DFT results

With LAK on r2SCAN geometries, we obtain for diamond (Fd-3m) with B_C defects at a concentration of 2.8×10²¹ cm⁻³ (site fraction 1.56%) (periodic dopants in the neutral charge state, lattice vectors of the r2SCAN-relaxed undoped host, spin-orbit effects omitted) (remark: not checked against measurements) a hole Fermi energy measured down from the top of the valence band of 0.506 eV and a Fermi level position below the conduction band minimum of 5.122 eV.
With HSE06 on r2SCAN geometries, we obtain for In-doped Ge (Fd-3m, 6.8×10²⁰ cm⁻³, 1.56 at.% substitutional In) (periodic arrangement of neutral dopant atoms, undoped bulk r2SCAN cell dimensions, without spin-orbit coupling, E_CBM evaluated at L) (remark: not checked against measurements) a Fermi energy measured down from the top of the valence band in the dopant-free host with as many holes and a uniform neutralizing background of 0.326 eV.